DFT results

hybrid DFT (HSE06) predicts that monoclinic Y$_2$CrMoCSi$_2$ [Cm] has a density of states within about 0.2 eV of the Fermi level of 0.182 states/eV per atom.